The (100) surface of TiMoN (space group I-4m2) (4.2 Å film) was studied in PET-OMAD-S (machine-learned potential), where its surface energy per unit area equals 1.88 J/m^2. Within DFT (PBE), the (110) facet of ordered K0.5Na0.5Au (space group No. 123) (d_slab = 8.0 Å) is found to have a surface energy per unit area of 0.22 J/m^2. Within MACE-MPA-0 (machine-learned potential), the (0001) surface of h-MgO (space group P63/mmc) (6.3 Å film) is found to have a surface energy per unit area of 0.79 J/m^2. Measurements on MgO (Fm-3m) find a surface energy of 1.2 J/m² (experimental). Within HSEsol, the (001) facet of rock-salt PbTe (space group No. 225) (d_slab = 16.1 Å) is found to have an electron affinity of 3.76 eV. In experiments on PbTe (Fm-3m), the electron affinity is 4.6 eV. Within PET-OMat-S (machine-learned potential), Cs2Ag4Cl4IBr (space group Pm) is found to have a maximum zone-centre vibrational frequency of the computational cell of 199.9 cm-1. ordered Hf0.5Ti0.5S2 (space group No. 164) was studied in HSE06 hybrid DFT, where its computed maximum gap around the Fermi energy equals 0.853 eV and its computed energy gap between occupied and unoccupied states equals 0.853 eV. Ag8Cl10LiNa (space group No. 2) was studied in RPBE (remark: doubtful: it includes the strain energy of another functional's geometry), where its ΔEf equals -0.67 eV per atom. The (11-20) facet of CGe3 (space group No. 156) (d_slab = 5.4 Å) was studied in DFT-LDA, where its workfunction equals 4.55 eV. Substitutional Cr on the Mn site in MnO3Ti-II (substituted fraction x = 1/8) was studied in TPSS, where its computed maximum gap around the Fermi energy equals 0.672 eV and its computed energy gap between occupied and unoccupied states equals 0.000 eV. A neutral missing S atom in SSeTeZn3 (space group No. 156) (biaxially strained by +0.75% in the (0001) plane (ordered-cell indices), supercell of 24 atoms) was studied in DFT (PBE), where its computed maximum gap around the Fermi energy equals 0.661 eV and its computed energy gap between occupied and unoccupied states equals 0.661 eV. Ni substituting for Pt in Pt2Ga3 (space group P-3m1) (1 in 12) was studied in SevenNet-0 (machine-learned potential), where its substitution energy E_sub equals 0.63 eV. Within DFT (PBE), the (100) facet of β-NaFeO2-type MgN2Si (d_slab = 10.6 Å) is found to have an ionization potential (IP) of 4.77 eV. B4LuRu (space group No. 55) was studied in r2SCAN meta-GGA, where its cell parameter a equals 5.895 Å, its unit cell dimension b equals 11.39 Å and its unit-cell parameter c equals 3.499 Å. A neutral missing Rb atom in Au3KRb2Sb2 (space group No. 166) (32-atom simulation cell, with respect to the elemental phases) was studied in DFT (PBEsol) (remark: doubtful), where its defect formation energy equals 1.59 eV. Within PET-OMat-S (machine-learned potential), the (100) facet of Au3Bi (space group No. 59) (d_slab = 4.6 Å) is found to have a surface energy per unit area of 0.66 J/m^2. The (001) surface of BaH2 (space group Pnma) (3.9 Å film) was studied in DFT (PBEsol), where its ionization potential (IP) equals 3.72 eV. The (100) facet of ordered Ge0.5Si0.5O2 (space group No. 113) (d_slab = 8.6 Å) was studied in DFT (PBEsol), where its electron affinity equals 5.40 eV. Within DFT (PBEsol), a neutral C interstitial in CoNiSi4 (space group P4/mmm) (24-atom cell, from the pure elements) is found to have a defect formation energy of 4.16 eV. Within MACE-MPA-0 (machine-learned potential), CN3NbTi3 (space group No. 8) (remark: without LO-TO splitting) is found to have a maximum zone-center phonon frequency (no LO-TO splitting) of 637 cm-1. The (10-10) facet of BaTl2 (space group No. 194) (d_slab = 18.2 Å) was studied in DFT-LDA, where its mean density of states in a window of roughly ±0.2 eV centred on EF equals 0.673 states/eV per atom. The (100) facet of Br2F2LiSb (space group No. 31) (d_slab = 7.8 Å) was studied in rSCAN, where its ionization potential (IP) equals 7.00 eV. Within r2SCAN meta-GGA, a neutral missing O atom in O2Zr (space group No. 137) (24-atom supercell, O-rich conditions) is found to have a defect formation energy of 6.36 eV. Within DFT (PBEsol), IrCoNiAl3 (space group P4mm) is found to have a cell parameter a of 2.916 Å and a unit-cell parameter c of 8.603 Å. Within SevenNet-l3i5+D3(BJ) (machine-learned potential), substitutional Br on the S site in Janus SSeSn (substituted fraction x = 1/9) is found to have a substitution energy E_sub of -0.69 eV. ordered Cs0.5K0.5Cl (space group No. 123) was studied in rSCAN (remark: doubtful: it includes the strain energy of another functional's geometry), where its enthalpy of mixing ΔH_mix from the Fm-3m end members KCl and CsCl equals 47.06 meV per atom. Substitutional B on the N site (next to 3 Mo and 3 Ti) in Mo3N4Ti (space group No. 164) (6.25% B-doped, under +2% (0001) epitaxial strain) was studied in DFT-LDA, where its mean density of states in a window of roughly ±0.4 eV centred on EF equals 0.385 states/eV per atom. Within HSE06 hybrid DFT, the (111) facet of Si (hydrogen-terminated film, 9.4 Å thick) is found to have a computed bandgap energy of 1.77 eV. As measured, bulk Si (adamantine, Fd-3m) has a band gap of 1.12 eV (300 K). Within DFT (PBEsol), substitutional S on the N site (next to 1 Ge and 2 Si) in GeN2OSi (space group No. 8) (8.33% S-doped) is found to have a net μ_spin per cell of 0.926 μ_B and a largest atomic spin magnetic moment of 0.086 μ_B. Within DFT (PBEsol), a neutral missing Ru atom in pyrite-type RuTe2 (supercell size: 24 atoms) (remark: doubtful) is found to have a net μ_spin per cell of 0.264 μ_B and a largest atomic spin magnetic moment of 0.025 μ_B. The (110) surface of TiWSi4 (space group F222) (6.0 Å film) was studied in DFT-LDA, where its mean distance to the closest neighbouring atom equals 2.431 Å, its film thickness (nucleus to nucleus) equals 5.471 Å and its minimum interatomic distance equals 2.349 Å. A free-standing 2D crystal of ordered GaTe0.5Se0.5 was studied in PBE0@PBE, where its computed bandgap energy equals 2.71 eV. Neutral interstitial O in CNbTa (space group No. 156) (27-atom simulation cell, with respect to the elemental phases) was studied in SevenNet-l3i5 (machine-learned potential), where its defect formation energy equals -2.59 eV.